Simulation summary

Crystal  Symmetry  System  Theory  Result
rhombohedral diniobium carbide  #166  -  PBEsol  lowest Γ-point phonon frequency excluding acoustic modes (imaginary reported as negative) 186.9 cm⁻¹
wurtzite aluminum antimonide  -  -  vdW-DF-C09  lowest Γ-point phonon frequency excluding acoustic modes (imaginary reported as negative) 50.66 cm⁻¹
orthorhombic Ta₂VSi₆ (tantalum vanadium silicide)  #21  -  PET-OMat-S (machine-learned potential)  lowest Γ-point phonon frequency excluding acoustic modes (imaginary reported as negative) 119.0 cm⁻¹
InAsSTe2  -  sheet  PET-OMAD-S (machine-learned potential)  lowest Γ-point phonon frequency excluding acoustic modes (imaginary reported as negative) -49.74 cm⁻¹
rhombohedral NaNbSe₃ (sodium niobium selenide)  #161  -  PBEsol  lowest Γ-point phonon frequency excluding acoustic modes (imaginary reported as negative) 16.03 cm⁻¹
orthorhombic TaNb₂C₃ (tantalum niobium carbide)  #71  biaxially strained by -1% in the (001) plane  r²SCAN  lowest Γ-point phonon frequency excluding acoustic modes (imaginary reported as negative) 128.3 cm⁻¹
hexagonal Cu₃PSb  #187  -  PET-MAD-S 1.6 (machine-learned potential)  lowest Γ-point phonon frequency excluding acoustic modes (imaginary reported as negative) -80.02 cm⁻¹
trigonal H₂CdO₂  #164  -  r²SCAN+D4  lowest Γ-point phonon frequency excluding acoustic modes (imaginary reported as negative) 250.2 cm⁻¹
rhombohedral Ca₂PI  #166  under uniaxial strain of +1.2% in the [112̄0] direction  PBE  lowest Γ-point phonon frequency excluding acoustic modes (imaginary reported as negative) 59.26 cm⁻¹; mean electronic dielectric constant ε∞ 5.908; directionally averaged long-wavelength refractive index 2.431
rhombohedral Nb-Ta-Al compound Nb₃Ta₃Al₂  #155  -  PET-OMAD-S (machine-learned potential)  lowest Γ-point phonon frequency excluding acoustic modes (imaginary reported as negative) 85.07 cm⁻¹
Mg4As2S  P4/mmm  -  MACE-MPA-0 (machine-learned potential)  lowest Γ-point phonon frequency excluding acoustic modes (imaginary reported as negative) 36.04 cm⁻¹
platinum dioxide  -  2D sheet  MACE-MPA-0+D3(BJ) (machine-learned potential)  lowest Γ-point phonon frequency excluding acoustic modes (imaginary reported as negative) 470.8 cm⁻¹
rhombohedral B₅N₃P₂  #160  -  PET-MAD-S 1.6 (machine-learned potential)  lowest Γ-point phonon frequency excluding acoustic modes (imaginary reported as negative) 182.5 cm⁻¹
TaSi  Cmmm  -  LDA  lowest Γ-point phonon frequency excluding acoustic modes (imaginary reported as negative) -96.72 cm⁻¹
rhombohedral Mn₂CoCuSb₂ (manganese cobalt copper antimonide)  #160  -  PET-OMat-S (machine-learned potential)  lowest Γ-point phonon frequency excluding acoustic modes (imaginary reported as negative) 83.08 cm⁻¹
rhombohedral AlBAs₂  #160  under uniaxial strain of +3% in the [0001] direction  PW91  lowest Γ-point phonon frequency excluding acoustic modes (imaginary reported as negative) 93.74 cm⁻¹